Calculations on CdSe2O5 [C2/c] with r2SCAN (remark: has imaginary modes) yield a most imaginary phonon frequency of -33 cm-1, a highest phonon frequency of 912 cm-1 and a highest longitudinal phonon frequency at gamma of 912 cm-1.